Task: estimate the r²SCAN+rVV10 result for C$_{15}$H$_{12}$BrN$_{3}$O (P2$_{1}$, no. 4).
Answer: hole mass (along b) 2.6 m_e and hole mass (along a) 3.4 m_e

Q: What does DFT-r2SCAN give for Ca3 Co4 Ga4 (I$\bar{4}$3m, no. 217)?
A: The permittivity at 633 nm (ε1) is -0.86 and the permittivity at 633 nm (ε2) is 17.

Q: What does DFT-r2SCAN give for CaRhSbO6 (P-31c)?
A: The magnetisation is 0.20 T and the spin polarisation at Fermi level is -100 %.

Task: estimate the DFT-r2SCAN result for Ge1 La2 Ni1 Pt6 (C2/m, no. 12).
Answer: reflectance (450 nm) 56 %, reflectance (550 nm) 58 %, reflectance (633 nm) 59 % and reflectance (650 nm) 59 %